DFT results

rev-vdW-DF2 gives cyclo[C(CH$_3$)(NCH$_3$)N(CH$_3$)SiH](ads) on Ir(111) (remark: a bond is so stretched that an adsorbate may be little more than its pieces; some starts fell apart, so it may be short-lived) a nearest surface Ir distance from adsorbate N of 1.97 Å, a nearest surface Ir distance from adsorbate C of 2.27 Å, a nearest surface Ir distance from adsorbate Si of 2.23 Å, a maximum C-N bond length within the adsorbate of 1.52 Å, an intra-adsorbate C–C bond length of 1.53 Å and a Si–H bond distance in the adsorbate of 1.50 Å.